First-principles data

1. Ca2RuZn6 in P-3m1, (0001) surface, thickness t = 11.6 Å: PBEsol surface energy 0.93 J/m2
2. Ta3Mo13 in Pm-3m: PBEsol (remark: doubtful) density of states within about 0.4 eV of the Fermi level 0.469 states/eV per atom, shear modulus (Hill average) 124.9 GPa, Young's modulus (Hill average) 324.5 GPa, elastic constant C11 485.1 GPa, Poisson's ratio (Hill average) 0.299, longitudinal speed of sound in a polycrystal 6.061 km/s
3. In5P2AsSb2 in F222, point defect Fe_{In} (next to 4 Sb), 1 of 15 replaced: r²SCAN+rVV10 substitution energy 1.42 eV
4. TaMoSi, thin film exposing the (010) face, ~12 Å thick ({100} of the parent tetragonal lattice), outermost Ta replaced by V: HSE06 (remark: doubtful) work function 3.77 eV
5. Ir3InAl2 in P4/mmm, neutral point defect N_{i}, supercell of 24 atoms: HISS density of states within about 0.4 eV of the Fermi level 0.174 states/eV per atom
6. NbFeNi2 in I4/mmm: PBEsol+DMFT largest lasting moment of a d shell in the paramagnet 1.293 μB, largest instantaneous moment of a d shell 2.092 μB
7. Ba4Zn2In in R-3m, (10-11) surface, 4.9 Å film: PBEsol density of states within about 0.2 eV of the Fermi level 1.176 states/eV per atom
8. RbCuCl3 in C2/c, neutral point defect Va_{Cl} (site 2 of 3), supercell of 40 atoms: r²SCAN net spin moment of the cell 7 μB, largest spin moment on one atom 0.577 μB
9. Mn3Fe2Co2 in R-3m, (11-20) surface, thickness t = 3.6 Å: HISS density of states within about 0.2 eV of the Fermi level 0.209 states/eV per atom, spin polarisation near the Fermi level -1.93 %, largest spin moment on one atom 4.134 μB
10. Ba2Mn2CoNiP4 in C222: PBEsol volume 17.4 Å³/atom
11. La5Ag3 in P4/mmm, (110) surface, 5.3 Å film: HSE06 (remark: doubtful: it includes the strain energy of another functional's geometry) surface energy 0.73 J/m2
12. HfZrPtAu in P4mm: OFR2 density of states within about 0.4 eV of the Fermi level 0.699 states/eV per atom, energy of mixing from HfZrAu2 and HfZrPt2 in the P4mm structure 9.842 meV/atom
13. UBC in Cmcm: PBEsol energy of formation -0.45 eV/atom
14. Rb2SrSn2Se4 in C2/m, (010) surface, 8.4 Å film: HSE06 theoretical smallest direct gap 1.873 eV
15. SrLa2RuO6 in R-3, neutral point defect Va_{La}, supercell of 30 atoms: N12 (remark: doubtful: the moment doesn't fit the electron count, so bands are partly filled on this k-mesh) net spin moment of the cell 3.838 μB, largest spin moment on one atom 1.850 μB
16. ZrMn6GaSn5 in P-6m2, neutral point defect Sn_{i}, supercell of 39 atoms: r²SCAN density of states within about 0.4 eV of the Fermi level 0.639 states/eV per atom, spin polarisation near the Fermi level -37.88 %, largest spin moment on one atom 3.809 μB
17. WGe2 in I4/mmm: OFR2 density of states within about 0.4 eV of the Fermi level 0.257 states/eV per atom
18. CuB2C8N8 in C2/m, sheet, 1 layer: r²SCAN+D3(BJ)-ATM ionization energy 9.01 eV
19. Al5N2PSbAs in Cm: SevenNet-l3i5 (machine-learned potential) shear modulus (Hill average) 28.41 GPa, Young's modulus (Hill average) 74.84 GPa, highest zone-centre vibration of the computed cell 522.0 cm⁻¹, Poisson's ratio (Hill average) 0.317, longitudinal speed of sound in a polycrystal 5.310 km/s, transverse speed of sound in a polycrystal 2.748 km/s
20. MgZr2In in I4/mmm, (100) surface, thickness t = 8.7 Å: PET-OMat-S (machine-learned potential) surface energy 1.28 J/m2
21. HgZnTe2 in Pna2_1, (100) surface, thickness t = 11.5 Å: PET-OMat-S+D3(BJ) (machine-learned potential) surface energy 0.32 J/m2
22. Cs2IrPdO6 in P-3m1, neutral point defect Cs_{i}, supercell of 30 atoms: HSE06 (remark: not the ground state; doubtful) theoretical widest gap near the Fermi level 0.773 eV
23. 15R-SiC, point defect Cr_{Si} (site 5 of 5), 1 of 35 replaced: r²SCAN lattice constant a 3.083 Å, lattice constant c 37.82 Å, mean distance from the doped site to its 4 nearest neighbours 1.950 Å, change in volume per atom 0.405 %
24. BaZnAl3 in I-4m2, (100) surface, thickness t = 8.9 Å: r²SCAN surface energy 0.86 J/m2
25. MgYPt2 in Fm-3m: r²SCAN lattice constant a 6.689 Å
26. Si6GeSn5 in Cm, point defect Mg_{Sn} (site 3 of 5), 1 of 15 replaced: LDA density of states within about 0.4 eV of the Fermi level 0.151 states/eV per atom
27. InGa3Al2N6 in C2, (100) surface, thickness t = 9.6 Å: PBEsol ionization energy 5.78 eV
28. Ba2Pt3CuGe4 in P-4m2, neutral Pt-on-Ge antisite (site 2 of 3), 30-atom cell, from the pure elements: r²SCAN+SOC (remark: doubtful: it includes the strain energy of another functional's geometry) defect formation energy 0.83 eV
29. TiBiAl2O6 in R3, neutral point defect Va_{O} (site 2 of 2), supercell of 40 atoms: HSE03 net spin moment of the cell 4 μB, largest spin moment on one atom 0.780 μB
30. Mg2VI6 in C2/m, sheet, 1 layer: HSE12 mean electron mass 0.53 m_e
31. InGaAl4Sb6 in P1, neutral point defect Va_{Sb} (site 5 of 6), supercell of 24 atoms: r²SCAN (remark: doubtful) net spin moment of the cell 0.333 μB, largest spin moment on one atom 0.053 μB
32. In2MnZr2S6 in C2/m, (010) surface, thickness t = 16.3 Å: AM05 (remark: not the ground state) electron affinity 4.32 eV